Within AM05, a (1 0 0)-oriented surface of Ge3C (Imm2) (slab thickness = 9.3 Å) is found to have a theoretical VBM–CBM gap of 0.0 eV.